Calculated properties

crystal; symmetry; case; functional; result
ZnBr₃; C2, monoclinic; lattice parameters set to CdBr₃ values; HSE06 hybrid DFT; calculated electronic band gap 3.56 eV
CsCl-type nickel monoaluminide; -; -; EAM (force field); Debye temperature from elastic constants 487.0 K